substitutional defect I_S in an unsupported 1T-SnS2 sheet one monolayer thick was studied in dielectric-dependent range-separated hybrid r2SCAN, where its charge state with the lowest formation energy at midgap EF equals 1 e, its highest thermodynamically stable charge state equals 1 e and its minimum stable charge state equals -1 e.
Within LAK on r2SCAN geometries, an O atom (bonded to 3 In and 1 Ga; to 2 In and 1 Ga without the defect; 2.85 Å from the defect) at an O vacancy holding two H (charge 0; as two H on metals; the missing O was bonded to 1 In, 1 Ga and 2 Zn; nearest metals Ga at 1.9 Å, Zn at 2.1 Å, Zn at 3.1 Å, In at 3.3 Å and In at 3.4 Å) in melt-quenched amorphous InGaZnO4 (quench rate 270 K/ps) (remark: such values missed their lab check; a learned potential made the glass; includes a lasting rearrangement of the glass; the sign means little, as η is near 1) is found to have a C_Q(¹⁷O) of -3.16 MHz.
Ni-doped Σ7 (321)[-111] symmetric tilt grain boundary in bcc W (one solute atom per 0.94 nm²) was studied in DFT (PBEsol) (remark: the same calculation in r2SCAN missed its lab check), where its segregation energy at the preferred site with respect to the substitutional position in bulk W (negative = exothermic) equals -1.36 eV.
Within r2SCAN+rVV10, tetrakis(dimethylamido)hafnium adsorbed on a full inhibitor layer of aniline (bound by aniline → C6H6N* + ½ H2; 2.0 per nm²), less one molecule per cell, on pristine Co(0001) (1.47 nm² cell) (remark: not checked against measurements; it binds more strongly between the inhibitors) is found to have a molecular adsorption energy (negative if bound) of -1.25 eV.
Tricarbonyl(trimethylenemethane)ruthenium adsorbed on a full inhibitor layer of trichloro(propyl)silane (bound by Si(nPr)Cl3 → SiC3H7Cl* + 2 Cl*; 1.3 per nm²) on bare Ru(0001) (1.57 nm² cell, gas at 10 Pa) was studied in transition-state theory on optB88-vdW//r2SCAN+rVV10 (remark: not checked against measurements; the inhibitors move aside, over an unknown barrier; with estimated vibrations), where its log₁₀ of the equilibrium fractional surface coverage of the undissociated molecule at 250 °C, reactions excluded equals -2.6.
the aqueous cleavage of the Si-N bond of Si(NH2)2F-NHSiH3 (a cluster model of silicon nitride) by acetic acid (3 further explicit waters, etchant at 1 mol/L, associative path) was studied in ωB97M-V/C-PCM//B3LYP-D4 (remark: this method missed its lab check), where its free energy of the fourth transition state (forming the Si–O bond) with respect to the isolated reactants at 25 °C equals -1.0 kJ mol⁻¹, its ΔG_IM4 relative to the sum of the isolated reactants (adduct, T = 25 °C) equals -28.6 kJ mol⁻¹, its ΔG for forming the fifth intermediate, an adduct, from the separate reactants at 25 °C equals 7.0 kJ mol⁻¹, its Gibbs energy of the sixth transition state relative to the separated reactants (H transfer, 25 °C) equals 8.6 kJ/mol, its free-energy change for forming the sixth intermediate (adduct) from the separated reactants at 25 °C equals 1.2 kJ mol⁻¹ and its Gibbs energy of the seventh transition state relative to the separated reactants (Si-N breaks, 25 °C) equals 13.4 kJ/mol.
a free-standing ZrO2 slab (parent phase: monoclinic P21/c, orientation: (100), cation layers: 6) (with 3 H2O taken up on each face per 28 Å² cell) was studied in one-shot HSE06 on r2SCAN+rVV10 orbitals and geometries (remark: not checked against measurements; some molecules are loosely bound and turn easily; sensitive to the arrangement of H; the k-mesh can miss a band edge), where its mean IE of the two faces equals 7.29 eV, its Eea averaged over the two sides equals 1.80 eV and its computed VBM–CBM gap (counting any surface states) equals 5.49 eV.
the reactant complex of the gas-phase reaction MoOCl4 + Si(NH2)(OSiH3)3 → Mo(OSi(OSiH3)3)(NH2)Cl4 (singlet; second reactant: a molecular model of an amino group on oxide; surface modeled: silicon oxynitride) was studied in r2SCAN-D4//ωB97X-D3(BJ) (remark: not checked against measurements), where its ΔH_298 with respect to the isolated reactants equals -53.8 kJ mol⁻¹.